Simulation summary

* F-terminated monoclinic HfO2(001) (7.6 bridging F/nm²), surface Hf atom (bonded to 4 O and 2 F, and to O of the adsorbate; 1.0 Å below the adsorbate-free surface's top heavy atom) beside intact adsorbed RuO4, at a coverage of 0.95/nm²: r2SCAN on r2SCAN+rVV10 geometries (remark: one of several forms of this termination; the surface is metastable, as it has a lower form) net Bader charge of the hafnium atom in the ground state 2.67 e, q_Bader(Hf) with the core hole (hole charge included) 2.85 e